Calculated properties

trigonal Co2TeO6 [P-31c] / r²SCAN+U / D_calc 6.03 g/cm³ / energy relative to the most stable decomposition products 51 meV per atom
tetragonal Sc2Pt [I4/mcm] / GGA-PBE / D_calc 7.49 g/cm³ / energy relative to the most stable decomposition products 176 meV per atom / atomisation energy per atom 5.39 eV/atom / electronic DOS g(E_F) 1.29 per eV per atom
orthorhombic RbCu2I3 [Cmcm] / r2SCAN meta-GGA / D_calc 4.73 g/cm³ / energy relative to the most stable decomposition products 6 meV per atom / atomisation energy per atom 2.76 eV/atom
EuO(OH) [Pmn21] / r²SCAN+rVV10 / D_calc 6.68 g/cm³ / energy relative to the most stable decomposition products 26 meV per atom / atomisation energy per atom 5.05 eV/atom
monoclinic Co4Fe5Ge3O16 [Cm] / r²SCAN+U / D_calc 5.53 g/cm³
BaCo2F6 [Fm-3m] / r²SCAN+U / D_calc 4.62 g/cm³ / energy relative to the most stable decomposition products 37 meV per atom
alpha-hafnium nitride bromide / GGA-PBE / D_calc 6.21 g/cm³ / energy relative to the most stable decomposition products -143 meV per atom / atomisation energy per atom 6.01 eV/atom
orthorhombic KPtO2 [Cmcm] / r2SCAN meta-GGA / D_calc 5.72 g/cm³ / atomisation energy per atom 4.11 eV/atom
Li3Mg2RuO6 [C2/m] / r2SCAN meta-GGA / D_calc 4.04 g/cm³ / energy relative to the most stable decomposition products -4 meV per atom / atomisation energy per atom 4.82 eV/atom
monoclinic TiPoI8 [C2] / r²SCAN+rVV10 / D_calc 5.27 g/cm³ / atomisation energy per atom 2.43 eV/atom
rhombohedral La2GeI2 [R-3m] / rev-vdW-DF2 / D_calc 5.41 g/cm³ / energy relative to the most stable decomposition products -10 meV per atom
tetragonal NaIr4B4 [P42/n] / GGA-PBE / D_calc 12.13 g/cm³ / energy relative to the most stable decomposition products -69 meV per atom / atomisation energy per atom 6.46 eV/atom / electronic DOS g(E_F) 0.41 per eV per atom
triclinic Fe3Te3O14 [P1] / r²SCAN+U / D_calc 5.88 g/cm³ / energy relative to the most stable decomposition products 112 meV per atom
tetragonal Li2FeGaO4 [I-42m] / r2SCAN meta-GGA / D_calc 3.93 g/cm³ / atomisation energy per atom 4.77 eV/atom
monoclinic MnCrSe2 [C2/m] / r2SCAN meta-GGA / D_calc 5.55 g/cm³ / atomisation energy per atom 3.73 eV/atom
monoclinic NaBC5 [Pm] / r2SCAN meta-GGA / D_calc 2.03 g/cm³ / energy relative to the most stable decomposition products -63 meV per atom / atomisation energy per atom 6.59 eV/atom